First-principles data

ZnGaInO4 (P2/m), Cr_Ga defect, Ga and Zn ordered in rows, charge 0, spin 3/2, about Cs symmetry, nucleus: Zn with 4 O at 1.98 to 2.01 Å, 3.35 Å from the atom with the most spin, mean of 2 alike by DD-PBE0 on HSE06 geometries (remark: the isotropic part lacks core polarization) => ⁶⁷Zn Fermi contact parameter a 2.86 MHz, Zn-67 anisotropic HFCC A_dip (A∥ = A_iso + 2A_dip) 0.20 MHz
wurtzite ZnO (P63mc), (Cu_Zn–V_Zn) defect complex, charge 0, spin 3/2, about C1 symmetry, nucleus: Zn with 4 O at 1.94 to 2.01 Å, 3.18 Å from the atom with the most spin by r²SCAN on HSE06 geometries (remark: another electronic state than HSE06's; sensitive to the k-mesh; the isotropic part lacks core polarization) => ⁶⁷Zn Fermi contact parameter a -6.82 MHz, Zn-67 anisotropic HFCC A_dip (A∥ = A_iso + 2A_dip) 1.02 MHz
beta-Si3N4, Zn_Si defect, charge 0, spin 1, about Cs symmetry, nucleus: Zn with 4 N at 1.89 to 1.99 Å, part of the defect, 1.95 Å from the atom with the most spin by HSE06 hybrid DFT (remark: the isotropic part lacks core polarization) => ⁶⁷Zn Fermi contact parameter a -17.6 MHz, Zn-67 anisotropic HFCC A_dip (A∥ = A_iso + 2A_dip) -0.81 MHz
4H-SiC, Zn_Si defect, 4H polytype, charge 0, spin 1, on the hexagonal site of Si, about Cs symmetry, nucleus: Zn with 4 C at 1.96 to 2.12 Å, part of the defect, 2.12 Å from the atom with the most spin by DD-PBE0 on HSE06 geometries (remark: the isotropic part lacks core polarization) => ⁶⁷Zn Fermi contact parameter a -34.9 MHz, Zn-67 anisotropic HFCC A_dip (A∥ = A_iso + 2A_dip) -5.66 MHz